Si(111)-F surface with 1.7 nm⁻² of additional adsorbed F on top of one F per top Si atom, reaction F(g) → F(surface), 1.15 nm² surface cell; HSE06//r2SCAN+rVV10 (remark: r2SCAN+rVV10 missed its lab check on metals; a rebuilt layer, which a real surface needn't reach); coverage-averaged reaction energy, 0 → this coverage: -3.95 eV
HF-adsorbed rutile GeO2(110) (surface density 8.4 HF nm⁻², no preadsorbed species), reaction HF(g) → HF(surface, split or whole), 1.07 nm² surface cell; HSE06//r2SCAN+rVV10 (remark: not checked against measurements; sensitive to the slab's thickness); coverage-averaged reaction energy, 0 → this coverage: -1.08 eV; mean energy of reaction for raising the coverage from 5.6 per nm² to this value: -0.56 eV
initially bare InP(110) surface at HCl coverage of 8.2 nm⁻², reaction HCl(g) → HCl(surface, split or whole), 1.47 nm² surface cell; rev-vdW-DF2//r2SCAN+rVV10 (remark: r2SCAN+rVV10 missed its lab check on metals; a rebuilt layer, which a real surface needn't reach); mean energy of reaction for raising the coverage from 6.1 per nm² to this value: -0.73 eV
initially bare rutile SnO2(110), after replacing 2.3 O per nm² by S, reaction O(surface) + H2S(g) → S(surface) + H2O(g), 1.29 nm² surface cell; (RPA+rSE)@PBEsol//r2SCAN+rVV10 (remark: not checked against measurements; sensitive to the slab's thickness); coverage-averaged reaction energy, 0 → this coverage: -0.36 eV
H adsorbed on clean Ir(111), coverage 11.8 nm⁻², reaction 1/2 H2(g) → H(surface), 0.76 nm² surface cell; rev-vdW-DF2//r2SCAN+rVV10 (remark: r2SCAN+rVV10 missed its lab check); coverage-averaged reaction energy, 0 → this coverage: -0.46 eV; mean energy of reaction for raising the coverage from 7.9 per nm² to this value: -0.48 eV
GaN(10-10) passivated by one NH2 on each outermost Ga and one H on each outermost N, after replacing 4.1 NH2 per nm² by Cl, reaction NH2(surface) + 1/2 Cl2(g) → Cl(surface) + 1/2 N2(g) + H2(g), 0.99 nm² surface cell; RPBE//r2SCAN+rVV10 (remark: not checked against measurements); coverage-averaged reaction energy, 0 → this coverage: -1.10 eV
initially bare Si0.5Ge0.5(100), with buckled dimers (p(2×2)), after adsorbing 3.3 O per nm², reaction O(g) → O(surface), 1.23 nm² cell; RPBE//r2SCAN+rVV10 (remark: r2SCAN+rVV10 missed its lab check on metals; a rebuilt layer, which a real surface needn't reach; one random arrangement of the alloy); coverage-averaged reaction energy, 0 → this coverage: -6.18 eV
F adsorbed on clean Cu(100), coverage 11.8 nm⁻², reaction F(g) → F(surface), 1.01 nm² surface cell; RPBE//r2SCAN+rVV10 (remark: r2SCAN+rVV10 missed its lab check; a rebuilt layer, which a real surface needn't reach); coverage-averaged reaction energy, 0 → this coverage: -3.37 eV
Ge(111)-Cl surface with 4.8 nm⁻² of additional adsorbed Cl on top of one Cl per top Ge atom, reaction 1/2 Cl2(g) → Cl(surface), 1.25 nm² surface cell; RPBE//r2SCAN+rVV10 (remark: r2SCAN+rVV10 missed its lab check on metals; a rebuilt layer, which a real surface needn't reach); coverage-averaged reaction energy, 0 → this coverage: -0.85 eV; mean energy of reaction for raising the coverage from 3.2 per nm² to this value: -1.40 eV
rearranged bare (0001)-oriented beta-Si3N4 surface after adsorbing 2.7 × 10¹⁴ Cl atoms/cm², reaction HCl(g) → Cl(surface) + 1/2 H2(g), 1.50 nm² surface cell; HSE06//r2SCAN+rVV10 (remark: not checked against measurements; a rebuilt layer, which a real surface needn't reach; its edge-sharing tetrahedra may be unusually reactive); coverage-averaged reaction energy, 0 → this coverage: -1.07 eV
α-quartz SiO2(0001), F coverage 9.7 nm⁻², following replacement of 4.2 O nm⁻² with 2 F per replaced O, reaction O(surface) + 2 HF(g) → 2 F(surface) + H2O(g), 1.44 nm² surface cell; RPBE//r2SCAN+rVV10 (remark: not checked against measurements); coverage-averaged reaction energy, 0 → this coverage: -0.70 eV; mean energy of reaction for raising the coverage from 2.8 per nm² to this value: -0.76 eV
S adsorbed on clean Nb(110), coverage 1.1 nm⁻², reaction 1/2 S2(g) → S(surface), 0.92 nm² surface cell; RPBE//r2SCAN+rVV10 (remark: r2SCAN+rVV10 missed its lab check); coverage-averaged reaction energy, 0 → this coverage: -3.71 eV
reconstructed clean C54-TiSi2(001) after adsorption of 7.7 F per nm², reaction 1/2 F2(g) → F(surface), 1.57 nm² surface cell; rev-vdW-DF2//r2SCAN+rVV10 (remark: not checked against measurements; a rebuilt layer, which a real surface needn't reach); coverage-averaged reaction energy, 0 → this coverage: -4.22 eV; mean energy of reaction for raising the coverage from 5.1 per nm² to this value: -3.76 eV
initially clean NbN(100) with 1.3 nm⁻² N exchanged for O, reaction N(surface) + H2O(g) + 1/2 H2(g) → O(surface) + NH3(g), 0.78 nm² surface cell; rev-vdW-DF2//r2SCAN+rVV10 (remark: not checked against measurements; a rebuilt layer, which a real surface needn't reach); coverage-averaged reaction energy, 0 → this coverage: 0.12 eV
initially unpassivated 4H-SiC(11-20) with 22.4 nm⁻² adsorbed O, reaction H2O(g) → O(surface) + H2(g), 1.07 nm² surface cell; r2SCAN+rVV10 (remark: this method missed its lab check on metals; a lower structure may exist; a rebuilt layer, which a real surface needn't reach); coverage-averaged reaction energy, 0 → this coverage: -1.16 eV
HCl/α-MoO3(010) adsorption system (0.8 molecules nm⁻², initially clean surface), reaction HCl(g) → HCl(surface, split or whole), 1.29 nm² surface cell; HSE06//r2SCAN+rVV10 (remark: not checked against measurements; the slab may be too thin); coverage-averaged reaction energy, 0 → this coverage: 0.01 eV
N adsorbed on clean Ru(10-10), coverage 1.1 nm⁻², reaction N(g) → N(surface), 0.92 nm² surface cell; r2SCAN+rVV10 (remark: this method missed its lab check; r2SCAN+rVV10's magnetism here may be an artefact); coverage-averaged reaction energy, 0 → this coverage: -5.56 eV
initially bare GaAs(110), after adsorbing 4.4 Br per nm², reaction HBr(g) → Br(surface) + 1/2 H2(g), 1.35 nm² cell; rev-vdW-DF2//r2SCAN+rVV10 (remark: r2SCAN+rVV10 missed its lab check on metals; a rebuilt layer, which a real surface needn't reach); coverage-averaged reaction energy, 0 → this coverage: -1.07 eV
(111) surface of CoSi2, terminated by a Si-Co-Si trilayer and initially bare, after adsorbing 8.2 I per square nanometre, reaction HI(g) → I(surface) + 1/2 H2(g), 1.10 nm² surface cell; RPBE//r2SCAN+rVV10 (remark: not checked against measurements); coverage-averaged reaction energy, 0 → this coverage: -0.52 eV
initially bare NiSi(010) surface (Pnma, shortest axis b) at an adsorbed O coverage of 0.9 nm⁻², reaction H2O(g) → O(surface) + H2(g), 1.13 nm² surface cell; r2SCAN+rVV10 (remark: not checked against measurements; a rebuilt layer, which a real surface needn't reach; the starting surface has a lower form); coverage-averaged reaction energy, 0 → this coverage: -1.29 eV
fluorinated monoclinic HfO2(-111) (restructured, F-bearing) after a surface uptake of 3.1 HF nm⁻², reaction HF(g) → HF(surface, split or whole), 1.31 nm² surface cell; HSE06//r2SCAN+rVV10 (remark: not checked against measurements; a rebuilt layer, which a real surface needn't reach); coverage-averaged reaction energy, 0 → this coverage: -1.20 eV; mean energy of reaction for raising the coverage from 1.5 per nm² to this value: -1.14 eV
initially bare amorphous Al2O3, after replacing 5.4 O per nm² by 2 Cl each, reaction O(surface) + 2 HCl(g) → 2 Cl(surface) + H2O(g), 1.11 nm² cell; HSE06//r2SCAN+rVV10 (remark: not checked against measurements; a rebuilt layer, which a real surface needn't reach; one patch of a glass that a learned potential made); coverage-averaged reaction energy, 0 → this coverage: -0.67 eV; mean energy of reaction for raising the coverage from 2.7 per nm² to this value: -0.01 eV
diamond(100)-(2×1), with one H on each dimer atom, after replacing 7.9 H per nm² by F, reaction H(surface) + HF(g) → F(surface) + H2(g), 1.01 nm² surface cell; rev-vdW-DF2//r2SCAN+rVV10 (remark: r2SCAN+rVV10 missed its lab check on metals); coverage-averaged reaction energy, 0 → this coverage: 0.71 eV; mean energy of reaction for raising the coverage from 4.0 per nm² to this value: 0.77 eV
S adsorbed on clean Rh(100), coverage 3.5 nm⁻², reaction 1/2 S2(g) → S(surface), 1.15 nm² surface cell; rev-vdW-DF2//r2SCAN+rVV10 (remark: r2SCAN+rVV10 missed its lab check); coverage-averaged reaction energy, 0 → this coverage: -3.68 eV; mean energy of reaction for raising the coverage from 0.9 per nm² to this value: -3.68 eV